SrPdAuGa2 (space group P4/nmm), 197Au Mössbauer spectrum
functional: r2SCAN
quadrupole splitting (QS) at the Au site: 0.85 mm/s
EFG tensor eigenvalue Vzz for Au: 8.00 ×10²¹ V/m²
electric field gradient asymmetry η at the gold nucleus: 0.00

bismuth orthoborate (space group #14), Pb substituting for Bi, at the allowed chemical potentials that minimize its formation energy
functional: r2SCAN with HSE06 band edges
defect formation energy at mid-gap: -0.19 eV

Sn3In4O12 (space group #1), Cl substituting for O, 1a site (0.48, 0.63, 0.17), most favorable growth conditions for the defect
functional: r2SCAN with HSE06 band edges
remark: further charges may be stable
formation energy E_f of the defect with charge +1 for a Fermi level at the top of the valence band: -1.10 eV

Ir2La4Sb (space group #63)
functional: r2SCAN
atomic volume: 30.6 Å³/atom

melt-quenched amorphous indium-gallium-zinc-oxygen (14.3 at.% In, 14.3 at.% Ga, 14.3 at.% Zn and 57.1 at.% O), Cu substituting for Ga
functional: HSE06
remark: this method failed its lab check; a learned potential made the glass; often metastable
site-to-site standard deviation of the ε(-1/-2) transition level relative to the valence band maximum: 0.23 eV

PtSr2Ge3 (space group #25)
functional: r2SCAN
EFG tensor eigenvalue Vzz for Pt: 21.2 ×10²¹ V/m²
electric field gradient asymmetry η at the platinum nucleus: 0.32

Ca5BaTe6 (space group #12)
functional: r2SCAN+rVV10 and r2SCAN
effective mass of the hole polaron: 0.74 m0

Ta4Ag2O11 (space group #167), free holes
functional: r2SCAN+SOC
remark: The holes are so heavy that they may hop rather than move in bands, which the calculation assumes
absolute Seebeck coefficient S(T = 300 K) at doping level N = 1e+21 cm⁻³: 158 uV/K

MnMoTeO6 (space group P21212), at 300 K
functional: r2SCAN+U+rVV10
50% quantile of the κL-weighted phonon frequency distribution: 52 cm^-1
90% quantile of the κL-weighted phonon frequency distribution: 207 cm^-1

Pt3Pd3Ge2 (space group #47)
functional: r2SCAN
electric field gradient asymmetry η at the germanium nucleus: 0.78

SrMgCrP2O8 (space group #2), T/K = 300
functional: r2SCAN+U
lattice thermal conductivity: 2.2 W/mK
monoisotopic lattice thermal conductivity: 2.2 W/mK
lattice contribution to the thermal conductivity with 100 nm grains: 1.8 W/mK
thermal diffusivity due to phonons: 0.91 mm²/s
heat-capacity-weighted phonon–phonon linewidth in per cent of frequency: 2.6

AgPt6Mn (space group #123)
functional: r2SCAN+SOC
Mn orbital moment for magnetization along the c axis: 0.030 μ_B
orbital magnetic moment of manganese with spins along the a axis: 0.031 μ_B